Simulation summary

Calculations on CrHfAs2 [P-3m1, trigonal] ((0001) plane strained biaxially by +2%) with PBEsol+DMFT yield a largest lasting moment of a d shell in the paramagnet of 3.299 μB and a largest instantaneous moment of a d shell of 3.553 μB.

With PBEsol+DMFT, we obtain for MnNi2Al [Fm-3m] a largest lasting moment of a d shell in the paramagnet of 3.457 μB and a largest instantaneous moment of a d shell of 3.626 μB.

Calculations on HfAuCoZn [F-43m, cubic] with PBEsol+DMFT (remark: not the ground state) yield a largest lasting moment of a d shell in the paramagnet of 1.014 μB, a largest instantaneous moment of a d shell of 1.593 μB and a mass enhancement of the quasiparticles of 3.023.

Calculations on WVGeSi3 [Amm2, orthorhombic] with PBEsol+DMFT yield a largest lasting moment of a d shell in the paramagnet of 0.226 μB, a largest instantaneous moment of a d shell of 1.825 μB and a mass enhancement of the quasiparticles of 1.168.

With PBEsol+DMFT, we obtain for Ta4Mo [R-3m, rhombohedral] a largest lasting moment of a d shell in the paramagnet of 0.038 μB, a largest instantaneous moment of a d shell of 1.718 μB and a mass enhancement of the quasiparticles of 1.015.

With PBEsol+DMFT, we obtain for FeNi4 [Immm, orthorhombic] ((100) plane strained biaxially by +1.5%) a largest lasting moment of a d shell in the paramagnet of 2.433 μB and a largest instantaneous moment of a d shell of 2.706 μB.

With PBEsol+DMFT, we obtain for Y2Pd2Ge [Immm, orthorhombic] a largest lasting moment of a d shell in the paramagnet of 0.000 μB, a largest instantaneous moment of a d shell of 0.748 μB and a mass enhancement of the quasiparticles of 1.007.

With PBEsol+DMFT, we obtain for TiSnS4 [P-3m1, trigonal] a largest lasting moment of a d shell in the paramagnet of 0.044 μB and a largest instantaneous moment of a d shell of 1.422 μB.

With PBEsol+DMFT, we obtain for Ti2Hf3WC3 [P3m1, trigonal] a largest lasting moment of a d shell in the paramagnet of 0.109 μB, a largest instantaneous moment of a d shell of 1.569 μB and a mass enhancement of the quasiparticles of 1.058.

Calculations on Ti2InB6 [R-3m] with PBEsol+DMFT yield a largest lasting moment of a d shell in the paramagnet of 0.069 μB, a largest instantaneous moment of a d shell of 1.571 μB and a mass enhancement of the quasiparticles of 1.108.

Calculations on ordered Hf0.5Zr0.5Pd [Pmmm, orthorhombic] with PBEsol+DMFT yield a largest lasting moment of a d shell in the paramagnet of 0.016 μB, a largest instantaneous moment of a d shell of 0.817 μB and a mass enhancement of the quasiparticles of 1.008.

Calculations on CoPtSi4 [P4/mmm] with PBEsol+DMFT yield a largest lasting moment of a d shell in the paramagnet of 0.000 μB, a largest instantaneous moment of a d shell of 1.281 μB and a mass enhancement of the quasiparticles of 1.042.

Calculations on CoGe2 [I4/mcm, tetragonal] with PBEsol+DMFT yield a largest lasting moment of a d shell in the paramagnet of 0.120 μB, a largest instantaneous moment of a d shell of 1.378 μB and a mass enhancement of the quasiparticles of 1.246.

With PBEsol+DMFT, we obtain for Nb2S3Se [Pm] a largest lasting moment of a d shell in the paramagnet of 0.240 μB, a largest instantaneous moment of a d shell of 1.691 μB and a mass enhancement of the quasiparticles of 1.165.

With PBEsol+DMFT, we obtain for Lu2Ni2Al [Immm, orthorhombic] a largest lasting moment of a d shell in the paramagnet of 0.047 μB, a largest instantaneous moment of a d shell of 1.006 μB and a mass enhancement of the quasiparticles of 1.130.

Calculations on PdPtSb2 [P-3m1, trigonal] with PBEsol+DMFT yield a largest lasting moment of a d shell in the paramagnet of 0.020 μB, a largest instantaneous moment of a d shell of 0.712 μB and a mass enhancement of the quasiparticles of 1.010.

With PBEsol+DMFT, we obtain for MnAl4 [Im-3m, cubic] (using the MnGa4 cell parameters) a largest lasting moment of a d shell in the paramagnet of 0.537 μB, a largest instantaneous moment of a d shell of 1.929 μB and a mass enhancement of the quasiparticles of 1.416.

Calculations on V3P [Pm-3n] with PBEsol+DMFT yield a largest lasting moment of a d shell in the paramagnet of 0.120 μB, a largest instantaneous moment of a d shell of 1.833 μB and a mass enhancement of the quasiparticles of 1.236.

With PBEsol+DMFT, we obtain for CoSi2Al6 [P-62m] (on the lattice of CoGa2Al6) a largest lasting moment of a d shell in the paramagnet of 0.036 μB, a largest instantaneous moment of a d shell of 1.312 μB and a mass enhancement of the quasiparticles of 1.058.

With PBEsol+DMFT, we obtain for CuBiTiS4 [Imma] a largest lasting moment of a d shell in the paramagnet of 0.045 μB, a largest instantaneous moment of a d shell of 1.478 μB and a mass enhancement of the quasiparticles of 1.084.

With PBEsol+DMFT, we obtain for MnCo2AgN [P4/mmm] a largest lasting moment of a d shell in the paramagnet of 3.526 μB and a largest instantaneous moment of a d shell of 3.691 μB.

With PBEsol+DMFT, we obtain for RuIr5 [Cmmm, orthorhombic] a largest lasting moment of a d shell in the paramagnet of 0.110 μB, a largest instantaneous moment of a d shell of 1.567 μB and a mass enhancement of the quasiparticles of 1.041.

With PBEsol+DMFT, we obtain for CaMn2P2 [P-3m1, trigonal] (uniaxially strained by +0.75% along [0001]) a largest lasting moment of a d shell in the paramagnet of 2.943 μB and a largest instantaneous moment of a d shell of 3.257 μB.

With PBEsol+DMFT, we obtain for Sc4NiIr3 [I4/mmm, tetragonal] a largest lasting moment of a d shell in the paramagnet of 0.105 μB, a largest instantaneous moment of a d shell of 1.003 μB and a mass enhancement of the quasiparticles of 1.104.